Compound & Symmetry & Case & Functional & Remark & Result \\
\hline
C & Fd3̄m & nitrogen on a lattice site (NC), charge +1, no free-carrier scattering, 1e20 defects/cm³, 300 K, relaxation-time approximation & PBEsol (partly with r2SCAN force constants) + T-matrix and Boltzmann transport & the same calculation in r2SCAN missed its lab check on dopants that give free carriers & phonon frequency at 50% cumulative lattice thermal conductivity 12 THz; MFP below which phonons contribute 50% of the lattice thermal conductivity 570 nm \\
a-InGaZnO₄ & - & O atom (neighbours Ga at 1.79 Å (which has 3 O), Zn at 1.94 Å (4 O), Zn at 1.95 Å (4 O); 3.01 Å from the defect) at an O vacancy (charge +1; the missing O was bonded to 2 Ga and 1 Zn; nearest metals Ga at 1.7 Å, Zn at 1.9 Å, In at 2.8 Å, Ga at 2.8 Å and In at 3.4 Å) & HSE06 on r2SCAN geometries & a learned potential made the glass; this form is never the stable one in HSE06 & s-orbital spin population in the atom's PAW sphere 0.005 electrons; atomic p spin population (PAW sphere) 0.062 electrons \\
H-passivated Si(100)-2×1 with each dimer atom bonded to one H & - & reaction Si-H* + HfCl4 → Si-Cl* + HfHCl3, 1.18 nm² cell, gas at 10 Pa & transition-state theory on ωB97M-V//r2SCAN+rVV10 & r2SCAN+rVV10 missed its lab check on sticking probabilities & Arrhenius Ea of the reaction from the adsorbed state at 250 °C 1.25 eV; log10 of the forward rate constant from the adsorbed state (s⁻¹) at 250 °C -0.1; common logarithm of the rate coefficient for the reverse process (per second) at 250 °C 9.0; log10 of the reaction probability at 250 °C -11.7 \\
one Ge atom filling a single Ru vacancy 2.1 Å beneath the Al/Ru-terminated (110) facet of RuAl & - & - & rev-vdW-DF2 & - & vertical offset of Ge above the highest atoms of the clean substrate -1.92 Å; off-site displacement of Ge 0.20 Å; Ge–Ru nearest-neighbour distance 2.55 Å; Ge–Al nearest-neighbour distance 2.70 Å; Bader net atomic charge Q(Ge) -0.42 e; largest shift in a host atom's position 0.42 Å \\